{"compound": "ZnBe3STe3", "space_group": "R3m, No. 160", "method": "PET-OMat-S (machine-learned potential)", "mean atomic volume [A^3/atom]": 22.0}
{"compound": "Ga2Sc3In2As7", "space_group": "I4mm, No. 107", "method": "MACE-MPA-0 (machine-learned potential)", "frequency of the lowest Γ-point optical mode (negative values denote imaginary frequencies) [cm-1]": -29.13}
{"compound": "In4SnSe4", "space_group": "Pa-3", "method": "PET-MAD-S 1.6 (machine-learned potential)", "heat of formation [eV atom⁻¹]": -0.60}
{"compound": "Ag2AlGaGeO6", "space_group": "C2", "method": "r²SCAN", "heat of formation [eV atom⁻¹]": -1.79}
{"compound": "AlGa3NAs3", "space_group": "P3m1, No. 156", "method": "SCAN", "remark": "doubtful: it includes the strain energy of another functional's geometry", "heat of formation [eV atom⁻¹]": -0.23}
{"compound": "AlB4N5", "space_group": "I-4, No. 82", "system": "+1.5% uniaxial deformation along [001]", "method": "GGA-PBEsol", "computed minimum direct band gap [eV]": 4.382}
{"compound": "Ti6Cr5Al", "space_group": "Immm", "method": "MS-PBEl", "magnetization M [μB per atom]": 0.59}
{"compound": "chalcopyrite silver indium sulfide", "measured": "band gap = 1.9 eV (chalcopyrite, 298 K, low-temperature form)", "method": "HSE06", "computed bandgap [eV]": 1.55}
{"compound": "Sn8PtNi7", "space_group": "P-3m1, No. 164", "system": "-1.5% uniaxial deformation along [1-100]", "method": "HISS", "N(E) within ~0.4 eV of E_F [states/eV per atom]": 0.323, "E_strained − E_unstrained [meV per atom]": 1.359, "uniaxial stress (tension positive) [GPa]": -1.689}
{"compound": "ordered CdS0.75Se0.25", "space_group": "Pm, No. 6", "method": "PBEsol+D3(BJ)", "computed bandgap [eV]": 0.96}
{"compound": "Al6Au5Ag3", "space_group": "Amm2, No. 38", "system": "at p = 5 GPa", "method": "r²SCAN", "computed bandgap [eV]": 0.00}
{"compound": "Sn7Nb10", "space_group": "P-31m, No. 162", "system": "cell parameters taken from Nb10Pb7", "method": "PET-OMat-S (machine-learned potential)", "polycrystalline shear modulus in the Voigt-Reuss-Hill approximation [GPa]": 36.58, "E_Hill [GPa]": 94.64, "C11 [GPa]": 152.8, "C12 [GPa]": 76.05, "C13 [GPa]": 54.35, "C33 [GPa]": 74.81}
{"compound": "FeV3CP2", "space_group": "P-62m, No. 189", "method": "GGA-PBE", "heat of formation [eV atom⁻¹]": -0.61}
{"compound": "Mg2TaN3", "space_group": "C2/c", "system": "-1.5% uniaxial strain along [010]", "method": "MS2", "computed bandgap [eV]": 1.84}
{"compound": "Ni4Mn", "space_group": "I4/m, No. 87", "measured": "Ni0.8Mn0.2 (alloy): saturation moment per atom = 0.43 μB (96 K, at elevated temperature, not extrapolated to 0 K, magnetization)", "method": "BEEF-vdW", "magnetization M [μB per atom]": 1.14}
{"compound": "ordered Ta1.5Nb0.5WCo", "space_group": "Pmm2, No. 25", "method": "r²SCAN", "remark": "doubtful: a missing or small moment may come from starting with too little spin, or none", "N(E) within ~0.2 eV of E_F [states/eV per atom]": 0.848}
{"compound": "InNiRhMn", "space_group": "Pmmm, No. 47", "method": "GGA-PBEsol", "mass per unit volume [g/cm3]": 9.670, "⟨d_NN⟩ [Å]": 2.655, "unit cell dimension a [Å]": 3.444, "unit cell dimension b [Å]": 4.042, "unit-cell parameter c [Å]": 4.088, "average of the 12 shortest interatomic distances from the In site [Å]": 2.734}
{"compound": "ordered In0.5Al0.5P0.75Sb0.25", "space_group": "Cm, No. 8", "method": "GAM", "electron effective mass [mₑ]": 0.15}
{"compound": "CrMo2W2N5", "space_group": "P3m1, No. 156", "system": "-1.5% uniaxial deformation along [0001]", "method": "GAM", "mean atomic volume [A^3/atom]": 9.8}
{"compound": "Hg2SiS4", "space_group": "I-42m, No. 121", "method": "HSE06", "computed minimum direct band gap [eV]": 2.421, "polycrystalline shear modulus in the Voigt-Reuss-Hill approximation [GPa]": 16.10, "E_Hill [GPa]": 42.11, "C11 [GPa]": 48.26, "C12 [GPa]": 25.02, "C13 [GPa]": 32.97}
{"compound": "Rh5Sn3", "space_group": "Cmmm", "system": "-3.6% biaxial strain in the (001) plane", "method": "r²SCAN", "d_max from Rh to its first coordination shell [Å]": 3.011, "strain perpendicular to the (001) plane [%]": 3.679}
{"compound": "TaRh3B", "space_group": "Pm-3m", "method": "GGA-PBEsol", "remark": "without LO-TO splitting", "highest phonon wavenumber at q = 0 (without LO–TO splitting) [cm-1]": 618}
{"compound": "PtBaRb2O4", "space_group": "I-4m2, No. 119", "method": "GGA-PBEsol", "mean atomic volume [A^3/atom]": 18.2}
{"compound": "PbHgCu2Se2Te2", "space_group": "C2, No. 5", "system": "-2% uniaxial deformation along [001]", "method": "PET-MAD-S 1.6 (machine-learned potential)", "E_strained − E_unstrained [meV per atom]": 0.877, "uniaxial stress (tension positive) [GPa]": -0.455}